When a (110) slab of YPdNiIn (~9 Å thick, outermost In replaced by Sn) is calculated with GGA-PBEsol, the mean NN distance is 2.665 angstrom, the thickness d from the bottommost to the topmost atom is 7.548 angstrom and the distance from a substituent to the closest unsubstituted atom of the slab is 2.660 angstrom. When Sr₂CoReO₆ (P2₁/c) is calculated with GGA-PBEsol (remark: not the ground state), the max. atomic spin moment m_s is 2.243 μB. When Ag2PbMnCl6 (R-3) is calculated with r²SCAN (remark: doubtful), the m_e* is 1.21 m0. When Hf3Ta2NbC6 (P-3m1) is calculated with OFR2, the DOS within ~0.4 eV of E_F is 0.281 states/eV per atom. We ran BEEF-vdW on a neutral Zn self-interstitial in Sc₃Pd₂Zn₃ (P6̄2m) (24-atom cell, μ_i = μ_i(pure element)) (remark: doubtful: it includes the strain energy of another functional's geometry) and found that its formation energy is -0.24 eV. We ran GGA-PBEsol on the (1 1 0) surface of CdCN₂ (I4̄2d) (film thickness 13.8 Å) and found that its specific surface energy is 0.31 J m⁻². When a (101̄1) slab of Ta₆Al₇ (~13 Å thick, outermost Al replaced by Si) is calculated with HSE, the DOS within ~0.2 eV of E_F is 0.440 states/eV per atom. We ran HSE on a neutral Y vacancy in Y₂Pt₄Al₃Ge (P4̄m2) (30-atom cell, μ_i = μ_i(pure element)) (remark: doubtful: it includes the strain energy of another functional's geometry) and found that its formation energy is 4.36 eV. We ran r²SCAN on a neutral H self-interstitial in H₃CuZnO₃Cl (P2₁/m) (36-site supercell) and found that its net spin magnetization integrated over the cell is 3 μB and its max. atomic spin moment m_s is 0.672 μB. When the (101̄0) surface of Ru₃CuAl₂ (P3̄m1) (film thickness 7.3 Å) is calculated with BEEF-vdW (remark: doubtful: it includes the strain energy of another functional's geometry), the specific surface energy is 2.21 J m⁻². When the (0 0 1) surface of TaV₂N (C2/m) (film thickness 11.2 Å) is calculated with HSE (remark: doubtful), the max. atomic spin moment m_s is 2.404 μB. We ran rVV10 on Al substituting for Hf in 1T-HfTe2 (P-3m1) (1 in 9) and found that its DOS within ~0.4 eV of E_F is 0.260 states/eV per atom. We ran HSE on a Ga-on-Sn substitution (4-fold site) in Ca₂Rh₄Sn₃Sb (C222) (1 of 9 replaced) and found that its DOS within ~0.4 eV of E_F is 0.376 states/eV per atom. We ran r²SCAN on CaPtGe (P31m) and found that its unit cell dimension a is 7.078 angstrom and its c-axis lattice parameter is 4.037 angstrom. We ran r²SCAN on a (0001) slab of Zr₂CuZn₆ (≈11-Å-thick layer with the outermost Zn substituted by Hg, indices in the ordered crystal's lattice basis) and found that its calculated energy band gap is 0.00 eV. We ran HSEsol on the (112̄0) surface of YScAsTe (R3m) (film thickness 8.0 Å) (remark: doubtful: it includes the strain energy of another functional's geometry) and found that its specific surface energy is 1.14 J m⁻². We ran r2SCAN+SOC on a Bi-on-Sb substitution (8-fold site) in Nb₂AlSb₃ (P4̄m2) (1 of 24 replaced) and found that its DOS within ~0.4 eV of E_F is 0.254 states/eV per atom. We ran HSE on the (0 0 1) surface of Pd₈AuIn₂ (Immm) (film thickness 18.0 Å) and found that its calculated energy band gap is 0.00 eV. We ran HSE on the (010) surface of Ba3MoO6 (C2/m) (12.1 Å film) (remark: doubtful: the cells may differ in a second way, such as a distortion that only some of them made, so their differences needn't come from the stated change) and found that its calculated energy band gap is 3.79 eV. When paramontroseite VO₂ (Pnma) is calculated with LDA, the magnetic moment is 0.33 Bohr magnetons per atom. When Ag₂Sn (P6̄2m) is calculated with r2SCAN+SOC, the DOS within ~0.4 eV of E_F is 0.297 states/eV per atom. When Ag3AuAl4O8 (Imm2) is calculated with r²SCAN, the density is 7.117 g cm⁻³, the mean NN distance is 1.958 angstrom, the unit cell dimension a is 2.885 angstrom, the lattice parameter b is 24.50 angstrom, the c-axis lattice parameter is 4.994 angstrom and the avg. distance from Ag to its 2 NNs is 2.120 angstrom. When Bi₂Te₂O (C2/m) is calculated with SevenNet-l3i5+D3(BJ) (machine-learned potential), the Voigt–Reuss–Hill shear modulus is 10.48 GPa, the VRH Young's modulus is 29.24 GPa and the ν_VRH is 0.395. We ran r²SCAN on Y2ScWHf3N8 (C2/m) and found that its avg. distance from Sc to its 6 NNs is 2.332 angstrom and its avg. distance from Y to its 6 NNs is 2.369 angstrom.